{"formula": "(001) Ni3Bi4 surface", "sg": "C2/m, #12", "case": "5.5 Å thin film", "xc": "DFT-PBE", "mean distance to the nearest neighbour [Å]": 2.660, "distance between the film's outermost nuclei [Å]": 3.566, "shortest distance between two atoms [Å]": 2.558}